Calculated properties

| crystal | symmetry | theory | result |
|---|---|---|---|
| C10H12N4O | P2/c | r2SCAN+rVV10 | single-crystal elastic constant C44 6.8 GPa; single-crystal elastic constant C55 3.1 GPa; single-crystal elastic constant C66 16.4 GPa; single-crystal elastic constant C15 0.9 GPa; single-crystal elastic constant C25 1.1 GPa; single-crystal elastic constant C35 -1.5 GPa |
| hexagonal SnGe | P63mc, No. 186 | r2SCAN | single-crystal elastic constant C11 108 GPa; single-crystal elastic constant C12 32.6 GPa; single-crystal elastic constant C13 21.2 GPa; single-crystal elastic constant C33 125 GPa; single-crystal elastic constant C44 29.4 GPa |
| beta-NaLiSO4 | - | r2SCAN | single-crystal elastic constant C11 67.9 GPa; single-crystal elastic constant C12 24.9 GPa; single-crystal elastic constant C13 30.2 GPa; single-crystal elastic constant C33 104 GPa; single-crystal elastic constant C44 28.1 GPa; single-crystal elastic constant C15 -1.8 GPa |
| tetragonal La2WC2 | P42/mnm, No. 136 | r2SCAN | single-crystal elastic constant C11 239 GPa; single-crystal elastic constant C12 67.8 GPa; single-crystal elastic constant C13 79.9 GPa; single-crystal elastic constant C33 173 GPa; single-crystal elastic constant C44 53.1 GPa; single-crystal elastic constant C66 75.9 GPa |
| Ca6Ag5Sb | Immm | r2SCAN | single-crystal elastic constant C11 73.7 GPa; single-crystal elastic constant C12 31.4 GPa; single-crystal elastic constant C13 23.8 GPa; single-crystal elastic constant C22 69.0 GPa; single-crystal elastic constant C23 25.6 GPa; single-crystal elastic constant C33 69.4 GPa |
| monoclinic PrSc3(BO3)4 | - | r2SCAN | single-crystal elastic constant C46 11.8 GPa |
| Rb2Zn(N3)4 | Pca21 | r2SCAN | single-crystal elastic constant C44 10.6 GPa; single-crystal elastic constant C55 7.7 GPa; single-crystal elastic constant C66 9.5 GPa |
| MgNiSn2 | Cmcm | r2SCAN | single-crystal elastic constant C11 122 GPa; single-crystal elastic constant C12 55.2 GPa; single-crystal elastic constant C13 55.1 GPa; single-crystal elastic constant C22 125 GPa; single-crystal elastic constant C23 58.6 GPa; single-crystal elastic constant C33 113 GPa |
| tetragonal Na2HgO2 | I4/mmm, No. 139 | r2SCAN | single-crystal elastic constant C11 83.4 GPa; single-crystal elastic constant C12 19.2 GPa; single-crystal elastic constant C13 23.8 GPa; single-crystal elastic constant C33 190 GPa; single-crystal elastic constant C44 12.8 GPa; single-crystal elastic constant C66 24.1 GPa |
| MgPd3As | C2/m | r2SCAN | single-crystal elastic constant C46 -0.8 GPa |
| monoclinic C6H6N2O8U | Pc, No. 7 | r2SCAN+rVV10 | single-crystal elastic constant C11 33.0 GPa; single-crystal elastic constant C12 19.7 GPa; single-crystal elastic constant C13 23.4 GPa; single-crystal elastic constant C22 41.0 GPa; single-crystal elastic constant C23 14.6 GPa; single-crystal elastic constant C33 63.6 GPa |
| orthorhombic Hf3Nb3Al2 | Pmmm, No. 47 | r2SCAN | single-crystal elastic constant C11 196 GPa; single-crystal elastic constant C12 93.6 GPa; single-crystal elastic constant C13 134 GPa; single-crystal elastic constant C22 203 GPa; single-crystal elastic constant C23 98.3 GPa; single-crystal elastic constant C33 175 GPa |
| LaPd4Zn | Cmmm | r2SCAN | single-crystal elastic constant C11 190 GPa; single-crystal elastic constant C12 102 GPa; single-crystal elastic constant C13 87.5 GPa; single-crystal elastic constant C22 197 GPa; single-crystal elastic constant C23 88.5 GPa; single-crystal elastic constant C33 228 GPa |
| tetragonal FeRh2Ir5 | I4/mmm, No. 139 | r2SCAN | single-crystal elastic constant C11 499 GPa; single-crystal elastic constant C12 239 GPa; single-crystal elastic constant C13 224 GPa; single-crystal elastic constant C33 488 GPa; single-crystal elastic constant C44 224 GPa; single-crystal elastic constant C66 228 GPa |
| monoclinic LaAuZn11 | C2/m, No. 12 | r2SCAN | single-crystal elastic constant C46 2.1 GPa |
| rhombohedral YAg3S3 | R-3, No. 148 | r2SCAN | single-crystal elastic constant C15 1.8 GPa |